Computed values

crystal & system & functional & remark & result \\
\hline
Rh(100) with adsorbed CHCCHCHCC & - & optB88-vdW//rev-vdW-DF2 & the same calculation in rev-vdW-DF2 missed its lab check & E_f (vs. CH4(g), H2(g)) 5.55 eV \\
H interstitial defect in amorphous InGaZnO4 & mean over 6 sites with 1 In + 1 Ga around the site, Fermi level at the conduction band minimum, against ½H2 & HSE & a learned potential made the glass; not checked against measurements & formation energy E_form at net charge -1, using only hydride-type structures at net charge -1 1.23 eV \\
C* on Ir(111) with 5.8 pre-adsorbed O* per nm² & surface cell area 1.03 nm² & r2SCAN+rVV10//rev-vdW-DF2 & the same calculation in rev-vdW-DF2 missed its lab check on clean surfaces & E_f (vs. CH4(g), H2(g)) 1.94 eV; ΔE_ads relative to the clean surface (positive = weaker adsorption) 0.54 eV \\
substitutional fluorine impurity (F_O) in an amorphous oxide of Ga and Zn in the atomic ratio 1:1 & mean over sites, Fermi level at the conduction band minimum, against ½F2 and ½O2 & HSE & a learned potential made the glass; not checked against measurements; some of its traps are shallow in r2SCAN, and may ionise in a larger cell & formation energy in charge state -1 0.37 eV \\
interstitial O near the interface of Al2O3 on cation-terminated In0.5Ga0.5As(001) & 0.8 Å into the In0.5Ga0.5As from interface 2, the lower cation-terminated (001) face of In0.5Ga0.5As against Al2O3, bonded to 1 As + 1 In at charge 0, bonded to 1 Ga + 2 In at charge -2, Fermi level at the VBM of In0.5Ga0.5As, against O2 molecules & HSE & one site in one model; not checked against measurements & defect formation energy in charge state 0 -1.15 eV; defect formation energy in charge state -1 0.63 eV; defect formation energy in charge state -2 0.49 eV \\
HCO adsorbed on I-precovered Mo(110) with 6.2 I atoms per nm² & surface cell area 1.12 nm² & r2SCAN+rVV10//rev-vdW-DF2 & the same calculation in rev-vdW-DF2 missed its lab check on clean surfaces & formation energy referenced to gas-phase CH4, H2O and H2 0.99 eV; ΔE_ads relative to the clean surface (positive = weaker adsorption) 0.74 eV \\
AlHI adsorbed on Al/Cu-terminated θ-CuAl2(101) & - & RPBE//rev-vdW-DF2 & the same calculation in rev-vdW-DF2 missed its lab check & E_f relative to Al(s) and HI(g) -1.22 eV \\
atomic H adsorbed on Ni-terminated δ-Ni2Si(100) (axes b < a < c) precovered with 9.6 SiCl per nm² & 1.05 nm² cell & optB88-vdW//rev-vdW-DF2 & the same calculation in rev-vdW-DF2 missed its lab check on clean surfaces; an adsorbed state may be short-lived & E_f [reference species: H2(g)] 0.36 eV; ΔE_ads relative to the clean surface (positive = weaker adsorption) 0.57 eV \\